Relaxed structures from a DFT study of an NbOI2-type monolayer of NbOFCl (F above, Cl below)

They can include metastable forms, forms that only their symmetry keeps from distorting, and reference structures, such as a clean host or a free molecule. Many lattices were held, and may come from another functional.

A free-standing sheet (2 Cl, 2 F, 2 Nb and 2 O atoms), relaxed in r2SCAN+rVV10 with the lattice free:
8
Lattice="3.8372 0 0 0 6.3355 0 0 0 18" pbc="T T F"
Cl 0.058 0 7.248
Cl 3.834 3.168 7.442
Nb 0.123 1.41 9.197
Nb 0.123 4.926 9.197
O 1.954 1.482 9.302
O 1.954 4.853 9.302
F 0.012 3.168 10.416
F 0.006 0 10.752

A free-standing sheet (2 Cl, 2 F, 2 Nb and 2 O atoms), relaxed in r2SCAN+rVV10:
8
Lattice="3.8372 0 0 0 6.3355 0 0 0 18" pbc="T T F"
Cl 0.049 0 7.25
Cl 0.049 3.168 7.44
Nb 0.049 1.41 9.199
Nb 0.049 4.926 9.199
O 1.967 1.478 9.296
O 1.967 4.857 9.296
F 0.049 3.168 10.419
F 0.049 0 10.757

A free-standing sheet (2 Cl, 2 F, 2 Nb and 2 O atoms), relaxed in r2SCAN+rVV10:
8
Lattice="3.8372 0 0 0 6.3355 0 0 0 18" pbc="T T F"
Cl 0.058 0.001 7.281
Cl 3.834 3.169 7.475
Nb 0.124 1.412 9.23
Nb 0.121 4.928 9.231
O 1.955 1.479 9.336
O 1.953 4.85 9.333
F 0.012 3.168 10.449
F 0.006 0 10.785

A free-standing sheet (2 Cl, 2 F, 2 Nb and 2 O atoms), relaxed in r2SCAN+rVV10:
8
Lattice="3.8372 0 0 0 6.3355 0 0 0 18" pbc="T T F"
Cl 0.049 0 7.247
Cl 0.049 3.168 7.443
Nb 3.786 1.408 9.197
Nb 0.149 4.928 9.197
O 1.952 1.466 9.304
O 1.982 4.869 9.304
F 0.049 3.168 10.41
F 0.049 0 10.755

A free-standing sheet (2 Cl, 2 F, 2 Nb and 2 O atoms), relaxed in r2SCAN+rVV10 with the lattice free:
8
Lattice="3.815 0 0 0 6.3426 0 0 0 18" pbc="T T F"
Cl 0.049 0 7.247
Cl 0.049 3.171 7.437
Nb 0.049 1.41 9.195
Nb 0.049 4.932 9.195
O 1.956 1.486 9.308
O 1.956 4.857 9.308
F 0.049 3.171 10.414
F 0.049 0 10.753

A free-standing sheet (2 Cl, 2 F, 2 Nb and 2 O atoms), relaxed in r2SCAN+rVV10 with the lattice free:
8
Lattice="3.847 0.0429 0 0.0702 6.3322 0 0 0 18" pbc="T T F"
Cl 0.049 0.001 7.247
Cl 0.084 3.167 7.445
Nb 3.792 1.45 9.198
Nb 0.223 4.926 9.198
O 1.97 1.483 9.302
O 2.045 4.893 9.302
F 0.084 3.167 10.407
F 0.049 0.001 10.757

A free-standing sheet (2 Cl, 2 F, 2 Nb and 2 O atoms), relaxed in r2SCAN+rVV10 while held at one point of the path of reversal:
8
Lattice="3.8372 0 0 0 6.3355 0 0 0 18" pbc="T T F"
Cl 0.049 0.002 7.279
Cl 0.048 3.169 7.474
Nb 3.787 1.412 9.228
Nb 0.148 4.931 9.229
O 1.953 1.462 9.336
O 1.983 4.864 9.333
F 0.05 3.168 10.441
F 0.048 0 10.787

A free-standing sheet (4 Cl, 4 F, 4 Nb and 4 O atoms), relaxed in r2SCAN+rVV10:
16
Lattice="3.8372 0 0 0 12.6711 0 0 0 18" pbc="T T F"
Cl 3.816 0 7.248
Cl 0.119 6.336 7.248
Cl 0.049 3.168 7.442
Cl 0.049 9.503 7.442
Nb 3.749 1.41 9.197
Nb 0.186 4.926 9.197
Nb 0.186 7.746 9.197
Nb 3.749 11.261 9.197
O 1.923 1.481 9.304
O 2.012 4.855 9.304
O 2.012 7.816 9.304
O 1.923 11.19 9.304
F 0.049 3.168 10.413
F 0.049 9.503 10.413
F 0.033 0 10.752
F 0.064 6.336 10.752

A free-standing sheet (4 Cl, 4 F, 4 Nb and 4 O atoms), relaxed in r2SCAN+rVV10:
16
Lattice="3.8372 0 0 0 12.6711 0 0 0 18" pbc="T T F"
Cl 0.058 0 7.248
Cl 0.058 6.336 7.248
Cl 3.834 3.168 7.442
Cl 3.834 9.503 7.442
Nb 0.123 1.41 9.197
Nb 0.123 4.926 9.197
Nb 0.123 7.745 9.197
Nb 0.123 11.261 9.197
O 1.954 1.482 9.302
O 1.954 4.853 9.302
O 1.954 7.818 9.302
O 1.954 11.189 9.302
F 0.012 3.168 10.416
F 0.012 9.503 10.416
F 0.006 0 10.752
F 0.006 6.336 10.752

A free-standing sheet (2 Cl, 2 F, 2 Nb and 2 O atoms), relaxed in r2SCAN with the lattice free:
8
Lattice="3.8505 0 0 0 6.358 0 0 0 18" pbc="T T F"
Cl 0.058 0 7.256
Cl 3.843 3.179 7.453
Nb 0.135 1.414 9.204
Nb 0.135 4.944 9.204
O 1.957 1.481 9.305
O 1.957 4.877 9.305
F 0.006 3.179 10.416
F 0.001 0 10.757

A free-standing sheet (2 Cl, 2 F, 2 Nb and 2 O atoms), relaxed in r2SCAN:
8
Lattice="3.8505 0 0 0 6.358 0 0 0 18" pbc="T T F"
Cl 0.049 0 7.252
Cl 0.049 3.179 7.445
Nb 0.049 1.413 9.2
Nb 0.049 4.945 9.2
O 1.974 1.476 9.291
O 1.974 4.882 9.291
F 0.049 3.179 10.414
F 0.049 0 10.757

A free-standing sheet (2 Cl, 2 F, 2 Nb and 2 O atoms), relaxed in r2SCAN:
8
Lattice="3.8505 0 0 0 6.358 0 0 0 18" pbc="T T F"
Cl 0.058 0 7.282
Cl 3.843 3.179 7.479
Nb 0.135 1.414 9.231
Nb 0.135 4.945 9.231
O 1.957 1.481 9.331
O 1.957 4.876 9.331
F 0.007 3.179 10.443
F 0.001 0 10.784

A free-standing sheet (2 Cl, 2 F, 2 Nb and 2 O atoms), relaxed in r2SCAN:
8
Lattice="3.8505 0 0 0 6.358 0 0 0 18" pbc="T T F"
Cl 0.049 0 7.249
Cl 0.049 3.179 7.448
Nb 3.785 1.411 9.198
Nb 0.163 4.947 9.198
O 1.961 1.462 9.3
O 1.988 4.896 9.3
F 0.049 3.179 10.402
F 0.049 0 10.755

A free-standing sheet (2 Cl, 2 F, 2 Nb and 2 O atoms), relaxed in r2SCAN with the lattice free:
8
Lattice="3.8201 0 0 0 6.3679 0 0 0 18" pbc="T T F"
Cl 0.049 0 7.248
Cl 0.049 3.184 7.44
Nb 0.049 1.414 9.195
Nb 0.049 4.954 9.195
O 1.959 1.486 9.307
O 1.959 4.882 9.307
F 0.049 3.184 10.407
F 0.049 0 10.752

A free-standing sheet (2 Cl, 2 F, 2 Nb and 2 O atoms), relaxed in r2SCAN with the lattice free:
8
Lattice="3.8598 0.0465 0 0.0763 6.3542 0 0 0 18" pbc="T T F"
Cl 0.049 0.001 7.248
Cl 0.087 3.178 7.45
Nb 3.795 1.457 9.198
Nb 0.24 4.945 9.198
O 1.981 1.483 9.299
O 2.054 4.919 9.299
F 0.087 3.178 10.4
F 0.049 0.001 10.757

A free-standing sheet (2 Cl, 2 F, 2 Nb and 2 O atoms), relaxed in r2SCAN while held at one point of the path of reversal:
8
Lattice="3.8505 0 0 0 6.358 0 0 0 18" pbc="T T F"
Cl 0.049 0.001 7.28
Cl 0.048 3.18 7.479
Nb 3.785 1.412 9.228
Nb 0.163 4.949 9.229
O 1.961 1.46 9.332
O 1.988 4.894 9.33
F 0.05 3.179 10.433
F 0.048 0 10.787

A free-standing sheet (4 Cl, 4 F, 4 Nb and 4 O atoms), relaxed in r2SCAN:
16
Lattice="3.8505 0 0 0 12.7159 0 0 0 18" pbc="T T F"
Cl 3.823 0 7.249
Cl 0.126 6.358 7.249
Cl 0.049 3.179 7.447
Cl 0.049 9.537 7.447
Nb 3.745 1.414 9.198
Nb 0.203 4.944 9.198
Nb 0.203 7.772 9.198
Nb 3.745 11.302 9.198
O 1.927 1.48 9.3
O 2.021 4.878 9.3
O 2.021 7.838 9.3
O 1.927 11.236 9.3
F 0.049 3.179 10.407
F 0.049 9.537 10.407
F 0.032 0 10.751
F 0.066 6.358 10.751

A free-standing sheet (4 Cl, 4 F, 4 Nb and 4 O atoms), relaxed in r2SCAN:
16
Lattice="3.8505 0 0 0 12.7159 0 0 0 18" pbc="T T F"
Cl 0.058 0 7.249
Cl 0.058 6.358 7.249
Cl 3.843 3.179 7.447
Cl 3.843 9.537 7.447
Nb 0.135 1.414 9.198
Nb 0.135 4.944 9.198
Nb 0.135 7.772 9.198
Nb 0.135 11.302 9.198
O 1.957 1.481 9.299
O 1.957 4.877 9.299
O 1.957 7.839 9.299
O 1.957 11.235 9.299
F 0.006 3.179 10.41
F 0.006 9.537 10.41
F 0.001 0 10.751
F 0.001 6.358 10.751

A free-standing sheet (2 Cl, 2 F, 2 Nb and 2 O atoms), relaxed in PBEsol with the lattice free:
8
Lattice="3.8414 0 0 0 6.311 0 0 0 18" pbc="T T F"
Cl 0.06 0 7.271
Cl 3.833 3.156 7.461
Nb 0.124 1.409 9.201
Nb 0.124 4.902 9.201
O 1.958 1.476 9.296
O 1.958 4.835 9.296
F 0.011 3.156 10.426
F 0.005 0 10.748

A free-standing sheet (2 Cl, 2 F, 2 Nb and 2 O atoms), relaxed in PBEsol:
8
Lattice="3.8414 0 0 0 6.311 0 0 0 18" pbc="T T F"
Cl 0.049 0 7.264
Cl 0.049 3.156 7.449
Nb 0.049 1.409 9.192
Nb 0.049 4.902 9.192
O 1.97 1.471 9.281
O 1.97 4.84 9.281
F 0.049 3.156 10.419
F 0.049 0 10.744

A free-standing sheet (2 Cl, 2 F, 2 Nb and 2 O atoms), relaxed in PBEsol:
8
Lattice="3.8414 0 0 0 6.311 0 0 0 18" pbc="T T F"
Cl 0.06 0 7.295
Cl 3.833 3.156 7.484
Nb 0.125 1.41 9.224
Nb 0.123 4.902 9.224
O 1.959 1.476 9.318
O 1.958 4.834 9.321
F 0.011 3.154 10.449
F 0.005 0.001 10.771

A free-standing sheet (2 Cl, 2 F, 2 Nb and 2 O atoms), relaxed in PBEsol:
8
Lattice="3.8414 0 0 0 6.311 0 0 0 18" pbc="T T F"
Cl 0.049 0 7.261
Cl 0.049 3.156 7.452
Nb 3.789 1.407 9.191
Nb 0.15 4.904 9.191
O 1.953 1.458 9.289
O 1.986 4.853 9.289
F 0.049 3.156 10.409
F 0.049 0 10.743

A free-standing sheet (2 Cl, 2 F, 2 Nb and 2 O atoms), relaxed in PBEsol with the lattice free:
8
Lattice="3.8187 0 0 0 6.3199 0 0 0 18" pbc="T T F"
Cl 0.049 0 7.26
Cl 0.049 3.16 7.445
Nb 0.049 1.41 9.188
Nb 0.049 4.91 9.188
O 1.958 1.48 9.295
O 1.958 4.84 9.295
F 0.049 3.16 10.413
F 0.049 0 10.739

A free-standing sheet (2 Cl, 2 F, 2 Nb and 2 O atoms), relaxed in PBEsol with the lattice free:
8
Lattice="3.8502 0.0403 0 0.0656 6.3107 0 0 0 18" pbc="T T F"
Cl 0.049 0.001 7.261
Cl 0.082 3.156 7.455
Nb 3.794 1.447 9.192
Nb 0.219 4.905 9.192
O 1.969 1.474 9.287
O 2.045 4.878 9.287
F 0.082 3.156 10.405
F 0.049 0.001 10.744

A free-standing sheet (2 Cl, 2 F, 2 Nb and 2 O atoms), relaxed in PBEsol while held at one point of the path of reversal:
8
Lattice="3.8414 0 0 0 6.311 0 0 0 18" pbc="T T F"
Cl 0.049 0 7.292
Cl 0.048 3.156 7.483
Nb 3.789 1.408 9.222
Nb 0.149 4.905 9.222
O 1.953 1.457 9.32
O 1.987 4.852 9.319
F 0.049 3.155 10.439
F 0.048 0 10.774

A free-standing sheet (4 Cl, 4 F, 4 Nb and 4 O atoms), relaxed in PBEsol:
16
Lattice="3.8414 0 0 0 12.622 0 0 0 18" pbc="T T F"
Cl 3.823 0 7.262
Cl 0.116 6.311 7.262
Cl 0.049 3.156 7.451
Cl 0.049 9.467 7.451
Nb 3.757 1.409 9.191
Nb 0.182 4.902 9.191
Nb 0.182 7.72 9.191
Nb 3.757 11.213 9.191
O 1.926 1.474 9.288
O 2.013 4.837 9.288
O 2.013 7.785 9.288
O 1.926 11.148 9.288
F 0.049 3.156 10.413
F 0.049 9.467 10.413
F 0.034 0 10.739
F 0.064 6.311 10.739

A free-standing sheet (4 Cl, 4 F, 4 Nb and 4 O atoms), relaxed in PBEsol:
16
Lattice="3.8414 0 0 0 12.622 0 0 0 18" pbc="T T F"
Cl 0.06 0 7.262
Cl 0.06 6.311 7.262
Cl 3.833 3.156 7.451
Cl 3.833 9.467 7.451
Nb 0.124 1.409 9.191
Nb 0.124 4.902 9.191
Nb 0.124 7.72 9.191
Nb 0.124 11.213 9.191
O 1.958 1.476 9.287
O 1.958 4.835 9.287
O 1.958 7.787 9.287
O 1.958 11.146 9.287
F 0.011 3.156 10.416
F 0.011 9.467 10.416
F 0.005 0 10.738
F 0.005 6.311 10.738

A free-standing sheet (2 Cl, 2 F, 2 Nb and 2 O atoms), relaxed in LDA:
8
Lattice="3.798 0 0 0 6.2663 0 0 0 18" pbc="T T F"
Cl 0.047 6.245 7.309
Cl 0.053 3.119 7.489
Nb 0.054 1.364 9.232
Nb 0.03 4.828 9.22
O 1.952 1.525 9.292
O 1.945 4.868 9.368
F 0.054 3.12 10.438
F 0.05 6.263 10.765

A free-standing sheet (2 Cl, 2 F, 2 Nb and 2 O atoms), relaxed in LDA:
8
Lattice="3.798 0 0 0 6.2663 0 0 0 18" pbc="T T F"
Cl 0.048 0 7.274
Cl 0.048 3.133 7.454
Nb 0.048 1.401 9.191
Nb 0.048 4.865 9.191
O 1.947 1.476 9.306
O 1.948 4.791 9.306
F 0.048 3.133 10.403
F 0.048 0 10.726

A free-standing sheet (2 Cl, 2 F, 2 Nb and 2 O atoms), relaxed in LDA with the lattice free:
8
Lattice="3.798 0 0 0 6.2663 0 0 0 18" pbc="T T F"
Cl 0.048 0 7.274
Cl 0.048 3.133 7.454
Nb 0.048 1.401 9.191
Nb 0.048 4.865 9.191
O 1.947 1.475 9.306
O 1.947 4.791 9.306
F 0.048 3.133 10.403
F 0.048 0 10.726

A free-standing sheet (2 Cl, 2 F, 2 Nb and 2 O atoms), relaxed in LDA with the lattice free:
8
Lattice="3.8017 0.0141 0 0.0226 6.2648 0 0 0 18" pbc="T T F"
Cl 0.048 0 7.274
Cl 0.06 3.133 7.456
Nb 0.01 1.401 9.191
Nb 0.109 4.864 9.191
O 1.943 1.478 9.304
O 1.978 4.801 9.304
F 0.06 3.133 10.402
F 0.048 0 10.727

A free-standing sheet (2 Cl, 2 F, 2 Nb and 2 O atoms), loosely relaxed in r2SCAN+rVV10:
8
Lattice="3.8372 0 0 0 6.3355 0 0 0 18" pbc="T T F"
Cl 3.826 6.33 7.262
Cl 3.826 3.163 7.458
Nb 0.088 1.404 9.212
Nb 3.726 4.923 9.212
O 1.922 1.459 9.319
O 1.892 4.86 9.319
F 3.825 3.162 10.423
F 3.826 6.33 10.77

A free-standing sheet (4 Cl, 4 F, 4 Nb and 4 O atoms), loosely relaxed in r2SCAN+rVV10:
16
Lattice="3.8372 0 0 0 12.6711 0 0 0 18" pbc="T T F"
Cl 0.073 0.012 7.264
Cl 0.004 6.348 7.26
Cl 0.047 3.178 7.457
Cl 0.093 9.516 7.457
Nb 0.163 1.422 9.214
Nb 3.766 4.939 9.209
Nb 3.785 7.759 9.21
Nb 3.822 11.275 9.214
O 1.993 1.474 9.323
O 1.934 4.864 9.314
O 1.959 7.83 9.317
O 1.989 11.21 9.32
F 0.036 3.178 10.425
F 0.086 9.514 10.427
F 0.074 0.011 10.773
F 0.059 6.347 10.764
